Calculated properties

Q: What does r2SCAN give for the Mn-Mo-W compound Mn₆Mo₂W (Fmmm) (remark: doubtful: the cell and its end members may not have kept one structure)?
A: The ΔH_mix relative to Mn₂Mo (I4/mmm) and Mn₂W (I4/mmm) is 1.552 meV atom⁻¹.